Al$_5$Ba$_5$Sn in P$\bar{6}$m2 by DFT (r2SCAN) -> plasma energy ħω_p along a 2.4 eV, ħω_p,c 2.0 eV
Au$_2$Ho$_2$In in P4/mbm by DFT (r2SCAN) -> ω$_p$ 4.1 eV, rms electron speed at E$_F$ 0.48 ×10⁶ m/s, ħω_ln 7.1 meV, α²F(ω)/ω-weighted RMS phonon energy 9.4 meV, λ⟨ω²⟩ 47 meV², phonon energy at 50% of the integrated e-ph coupling strength λ 7.9 meV
CuGe$_2$PdSr in I$\bar{4}$m2 by DFT (r2SCAN) -> ω$_p$ 5.5 eV, rms electron speed at E$_F$ 0.68 ×10⁶ m/s, density of states at the Fermi level for both spins 0.48 per eV per atom, λ$_{ep}$ 0.65, electron–phonon transport coupling constant λ$_{tr}$ 0.64, phonon energy ħω where cumulative λ$_{tr}$(ω) reaches λ$_{tr}$/2 9.6 meV
pyrite-type P$_2$Si in Pa$\bar{3}$ by DFT (r2SCAN) -> ω$_p$ 2.8 eV, rms electron speed at E$_F$ 0.62 ×10⁶ m/s, density of states at the Fermi level for both spins 0.12 per eV per atom, λ$_{ep}$ 0.16, electron–phonon transport coupling constant λ$_{tr}$ 0.17, phonon energy ħω where cumulative λ$_{tr}$(ω) reaches λ$_{tr}$/2 34 meV
RuSb$_2$Zr$_6$ in P$\bar{6}$2m by PBEsol + SOC -> ω$_p$ 3.0 eV, rms electron speed at E$_F$ 0.25 ×10⁶ m/s, density of states at the Fermi level for both spins 1.17 per eV per atom, λ$_{ep}$ 0.82, electron–phonon transport coupling constant λ$_{tr}$ 0.92, phonon energy ħω where cumulative λ$_{tr}$(ω) reaches λ$_{tr}$/2 13 meV
LiN in Immm by DFT (r2SCAN) -> ω$_p$ 3.8 eV, rms electron speed at E$_F$ 0.53 ×10⁶ m/s, density of states at the Fermi level for both spins 0.18 per eV per atom, λ$_{ep}$ 0.28, electron–phonon transport coupling constant λ$_{tr}$ 0.35, phonon energy ħω where cumulative λ$_{tr}$(ω) reaches λ$_{tr}$/2 34 meV
HoZn in Pm-3m by DFT (r2SCAN) -> ω$_p$ 4.5 eV, rms electron speed at E$_F$ 0.42 ×10⁶ m/s, density of states at the Fermi level for both spins 1.00 per eV per atom, λ$_{ep}$ 0.64, electron–phonon transport coupling constant λ$_{tr}$ 0.83, phonon energy ħω where cumulative λ$_{tr}$(ω) reaches λ$_{tr}$/2 14 meV
Ga$_2$RuSc$_4$Zn in R$\bar{3}$m by DFT (r2SCAN) -> ω$_p$ 2.9 eV, rms electron speed at E$_F$ 0.37 ×10⁶ m/s, density of states at the Fermi level for both spins 0.43 per eV per atom, λ$_{ep}$ 0.26, electron–phonon transport coupling constant λ$_{tr}$ 0.28, phonon energy ħω where cumulative λ$_{tr}$(ω) reaches λ$_{tr}$/2 14 meV
Zr3CuO in Cmcm by DFT (r2SCAN) -> plasma energy ħω_p along a 4.2 eV, b-axis plasma energy 2.2 eV, ħω_p,c 2.3 eV
CoTe$_2$ in P$\bar{3}$m1 by DFT (r2SCAN) -> ω$_p$ 4.4 eV, rms electron speed at E$_F$ 0.62 ×10⁶ m/s, density of states at the Fermi level for both spins 0.45 per eV per atom, λ$_{ep}$ 0.50, electron–phonon transport coupling constant λ$_{tr}$ 0.48, phonon energy ħω where cumulative λ$_{tr}$(ω) reaches λ$_{tr}$/2 11 meV
D019 MoRh$_3$ by DFT (r2SCAN) -> plasma energy ħω_p along a 4.9 eV, ħω_p,c 5.0 eV
Rh2CuB in Cmcm by DFT (r2SCAN) -> plasma energy ħω_p along a 5.5 eV, b-axis plasma energy 3.5 eV, ħω_p,c 4.7 eV